| Formula | Symmetry | Theory | Result |
|---|---|---|---|
| Fe15GaGe4 | P4/mmm | r2SCAN meta-GGA | bulk modulus 164 GPa |
| Sr2Sc2Sn2O | I4/mmm | r2SCAN meta-GGA | colour CIELAB (L*) 70; colour CIELAB (a*) -3; colour CIELAB (b*) 1; colour CIELAB (C*) 4 |